Simulation summary

Co2FeN3 [Imm2], (101) surface / RPBE / adsorption energy of H by RPBE: -0.55 eV / adsorption energy of OH by RPBE: 0.21 eV / adsorption energy of H less that of OH by RPBE: -0.76 eV
(0001) Na3Zr12C8O8 surface [R-3m], slab: large / RPBE / adsorption energy of H by RPBE: -0.26 eV
YAl2Ge2 [P-3m1], (01-12) surface, slab: large / RPBE / adsorption energy of H by RPBE: -0.30 eV / adsorption energy of N by RPBE: -0.47 eV / adsorption energy of H less that of N by RPBE: 0.16 eV
(010) Cu2InS3 surface [Cc] / RPBE / adsorption energy of H by RPBE: -0.41 eV / adsorption energy of OH by RPBE: 0.54 eV / adsorption energy of H less that of OH by RPBE: -0.95 eV
(0001) Fe3Ni18Al2B6 surface [R-3m] / RPBE / adsorption energy of H by RPBE: -0.42 eV / adsorption energy of OH by RPBE: -0.16 eV / adsorption energy of H less that of OH by RPBE: -0.26 eV
(001) Nb4N5 surface [I4/m], slab: large / RPBE / adsorption energy of H by RPBE: 0.02 eV / adsorption energy of OH by RPBE: -0.62 eV / adsorption energy of H less that of OH by RPBE: 0.64 eV
ThNi2P2 [Pnma], (201) surface / RPBE / adsorption energy of H by RPBE: -0.61 eV / adsorption energy of N by RPBE: -1.08 eV / adsorption energy of H less that of N by RPBE: 0.47 eV
CaRh2B2 [Fddd], (111) surface, slab: large / RPBE / adsorption energy of H by RPBE: -0.61 eV / adsorption energy of N by RPBE: -1.04 eV / adsorption energy of H less that of N by RPBE: 0.43 eV